crystal & case & theory & remark & result \\
\hline
Pca2₁ ZrO$_2$ with 6.25% Sr on cation sites, compensated by vacancies on 3.12% of O sites & film orientation (111), 0% biaxial strain, Zr$_{30}$Sr$_2$O$_{62}$ simulation cell, one quasi-random structure & r²SCAN+rVV10 & not checked against measurements & lattice constant a 5.292 Å; lattice constant b 5.066 Å; lattice constant c 5.135 Å \\
SiH$_2$Cl$_2$ on an initially clean (110) surface of GaAs & 0.74 intact molecules per nm² & RPBE-D3//r²SCAN+rVV10 & the same calculation in r2SCAN+rVV10 missed its lab check; at best metastable, as a reacted form is lower in r2SCAN+rVV10 & adsorption energy (negative if bound) -0.42 eV \\
substoichiometric polar Pca2_1 Hf$_{0.5}$Zr$_{0.5}$O$_2$ with uncompensated oxygen vacancies occupying 1.56% of the O sublattice & (001)-oriented film at -2% epitaxial strain, biaxial, one Hf$_{16}$Zr$_{16}$O$_{63}$ special quasirandom structure, uniform switching through the Pbcm phase, oxygen ions passing through the cation planes & DFT-r2SCAN & not checked against measurements & switching barrier 135.3 meV per formula unit; energy of the reversed state relative to the start, with the dopants left in place 0.0 meV per formula unit; spontaneous polarization (half the charge switched along c) 66.2 μC/cm² \\
single Ru adatom on a coherently strained Co bilayer on a substrate of Cu(111) & - & DFT-PBEsol & not checked against measurements; the added element's arrangement is assumed & hopping diffusion barrier in the easiest direction 0.119 eV \\
indiffusion of atomic oxygen at the cobalt/silicon-terminated CoSi(100) surface & 1.3 O atoms/nm², from the lowest-energy site within 2.15 Å below the surface to the lowest-energy site at a depth of 2.15–4.3 Å & RPBE on rescaled rev-vdW-DF2 geometries & not checked against measurements; a lower route may have been missed & overall barrier (without zero-point energy) 1.37 eV \\
the gas-phase dissociation RuCpEt → RuCp + C2H5 & - & B2GP-PLYP-D3(BJ)//ωB97X-D3(BJ) & not checked against measurements & bond dissociation energy at 0 K 3.20 eV \\
gas-phase insertion Co(tmeda)Cl2 + SiCl2 → Co(SiCl3)(tmeda)Cl & tmeda: tetramethylethylenediamine & ωB97M-V//ωB97X-D3(BJ) & this method missed its lab check on transition metals' reaction enthalpies & reaction enthalpy at 298 K -125.5 kJ/mol; Gibbs energy of reaction at 100 °C and 1 bar -58.6 kJ/mol; Gibbs energy of reaction at 200 °C and 1 bar -39.7 kJ/mol; Gibbs energy of reaction at 300 °C and 1 bar -20.8 kJ/mol; Gibbs energy of reaction at 400 °C and 1 bar -1.9 kJ/mol \\
polar dissociation of an isolated MgH(NH$_2$) molecule to Mg(NH$_2$)⁺ and H⁻ by electron impact & - & r²SCAN-D4//ωB97X-D3(BJ) & not checked against measurements & thermochemical threshold energy at 0 K 9.35 eV \\
the reaction CH3CH2C* → CH3CHC* + H* on Ni-terminated δ-Ni2Si(100) (axes b < a < c) & - & optB88-vdW//rev-vdW-DF2 & not checked against measurements & reaction energy (each species adsorbed separately) 0.00 eV \\
titanium-doped Hf$_{0.5}$Zr$_{0.5}$O$_2$ in the polar Pca2_1 phase, Ti on 6.25% of cation sites & (001) film, ε$_{xx}$ = ε$_{yy}$ = +1%, single SQS cell (Hf$_{15}$Zr$_{15}$Ti$_2$O$_{64}$), lowest unconstrained switching pathway found, 32 f.u. switched & r²SCAN+rVV10 & not checked against measurements; the path passes a structure below both polar states & switching barrier 28.7 meV per formula unit \\
the reaction Ni(iPr-amd)2(g) + Si2H6(g) → NiSi2(s) + 2 CH3CH(CH3)NC(CH3)NC(CH3)CH3(g) + 4 H2(g) & iPr-amd: N,N'-diisopropylacetamidinate & optB88-vdW//rev-vdW-DF2 & this method missed its lab check, putting depositions too far uphill & electronic reaction energy -0.37 eV; reaction free energy with each gas at 1 bar (200 °C) -3.38 eV; reaction free energy with each gas at 1 bar (300 °C) -3.92 eV; reaction free energy with each gas at 1 bar (400 °C) -4.46 eV \\
H-terminated Si(100)-(2×1) (one H per dimer atom) & band of the rock of CH3 bonded to C (mixed with the rock of CH2 bonded to two C; rock of CH2 bonded to C and Si; the 3rd highest in wavenumber of 3 such; one mode per cell) at the reacting site after the step Si-H* + Si(nPr)Cl3 → Si-Si(nPr)Cl2* + HCl, lateral cell size 1.2 nm² & DFT-PBEsol & the product may have lower forms & harmonic wavenumber 765 cm-1 \\